Computed values

NiAs-type MnBi / PBE with spin-orbit coupling in second variation / magnetocrystalline anisotropy constant K (PBE): -2.14 MJ/m³ / MCA energy per magnetic site calculated with the PBE functional: -0.650 meV / μ<sub>orb</sub>(PBE) of the highest-moment atom: 0.114 μB
BiTeCl in P63mc / r2SCAN+D4 / ρ<sub>calc</sub>: 6.15 g/cc / decomposition energy ΔE<sub>d</sub> (compound minus competing phases): -32 meV atom⁻¹
Ni2MoO4 in Cmmm / r2SCAN+U / highest magnetic moment on any atom: 1.67 μB / saturation magnetic polarisation J<sub>s</sub>: 0.00 T / energy by which FM order is favored over the best competing order: -74.3 meV per magnetic atom
CuHg<sub>2</sub>InTe<sub>4</sub> in I-42m / r2SCAN+rVV10 / shear modulus G: 16.7 GPa / elastic modulus: 44.8 GPa
RuB2-type OsB<sub>2</sub> / GGA-PBE / formation energy from the elements: -0.21 eV/atom
Li<sub>2</sub>NdGa in Fm-3m / r²SCAN (remark: 4f moments left out) / magnetic moment: 0.00 μB/atom
CdThBr<sub>6</sub> in R-3 / r2SCAN+D4 / magnetic moment: 0.00 μB/atom
Ba<sub>3</sub>Cr<sub>2</sub>O<sub>8</sub> in C2 / r2SCAN+U / highest magnetic moment on any atom: 0.77 μB / saturation magnetic polarisation J<sub>s</sub>: 0.11 T / energy by which FM order is favored over the best competing order: 1 meV per magnetic atom
ordered SrHg<sub>0.5</sub>Cd<sub>0.5</sub> in P4/mmm / r²SCAN / ρ<sub>calc</sub>: 6.32 g/cc / decomposition energy ΔE<sub>d</sub> (compound minus competing phases): 0 meV atom⁻¹ / crystal binding energy relative to isolated atoms: 1.74 eV/atom / N(E<sub>F</sub>): 0.64 per eV per atom
Mg2Pb in Fm-3m / r2SCAN+rVV10 / bulk modulus B: 43 GPa; vs measured: bulk modulus = 38.6 GPa
BaU<sub>3</sub>Te<sub>5</sub> in Cmcm / GGA-PBE / highest magnetic moment on any atom: 2.68 μB / saturation magnetic polarisation J<sub>s</sub>: 0.36 T / Fermi-level spin polarization magnitude: 82 % / energy by which FM order is favored over the best competing order: 5 meV per magnetic atom
Ba2OS in R-3m / HSE / computed VBM–CBM gap: 3.04 eV